{"formula": "ErAuCu4", "sg": "F-43m", "xc": "DFT (PBEsol)", "remark": "doubtful", "density of states N(E) averaged over approximately EF ± 0.2 eV [states/eV per atom]": 1.389, "spin polarization near EF [%]": -56.52}
{"formula": "MnZrGe", "sg": "I4/mmm, #139", "case": "+0.75% uniaxial strain along [001]", "xc": "BEEF-vdW", "density of states N(E) averaged over approximately EF ± 0.2 eV [states/eV per atom]": 0.735, "spin polarization near EF [%]": 3.54, "largest atomic spin magnetic moment [μ_B]": 2.212, "strain energy [meV/atom]": 0.556, "σ (uniaxial, tension positive) [GPa]": 1.373}
{"formula": "Zr2B3", "sg": "Cmcm", "xc": "hybrid DFT (HSE06)", "density of states N(E) averaged over approximately EF ± 0.2 eV [states/eV per atom]": 0.266}
{"formula": "RhLi2Cs2O4", "sg": "Immm, #71", "case": "+3% biaxial strain in the (001) plane, other dimensions held", "xc": "DFT (PBEsol)", "density of states N(E) averaged over approximately EF ± 0.2 eV [states/eV per atom]": 0.376, "spin polarization near EF [%]": -90.22, "largest atomic spin magnetic moment [μ_B]": 0.539, "strain energy [meV/atom]": 11.37, "average in-plane normal stress (+ tensile, − compressive) [GPa]": 4.015}
{"formula": "Cd5TiSc4", "sg": "P4/mmm, #123", "case": "-1% biaxial strain in the (110) plane", "xc": "DFT (r2SCAN)", "density of states N(E) averaged over approximately EF ± 0.2 eV [states/eV per atom]": 0.773, "spin polarization near EF [%]": 4.22, "largest atomic spin magnetic moment [μ_B]": 1.121}
{"formula": "Ir2LaGeSi", "sg": "I4mm, #107", "xc": "rMS-RPBEl", "density of states N(E) averaged over approximately EF ± 0.2 eV [states/eV per atom]": 0.353}
{"formula": "Ni2Co3Mn3", "sg": "Immm, #71", "case": "+1% biaxial strain in the (100) plane", "xc": "hybrid DFT (HSE06)", "density of states N(E) averaged over approximately EF ± 0.2 eV [states/eV per atom]": 0.201, "spin polarization near EF [%]": 1.04, "largest atomic spin magnetic moment [μ_B]": 3.675}
{"formula": "Cu2SrGeSb2", "sg": "P-3m1, #164", "case": "+1% biaxial strain in the (0001) plane", "xc": "hybrid DFT (HSE06)", "density of states N(E) averaged over approximately EF ± 0.2 eV [states/eV per atom]": 0.050, "strain energy [meV/atom]": 1.683, "average in-plane normal stress (+ tensile, − compressive) [GPa]": 1.148}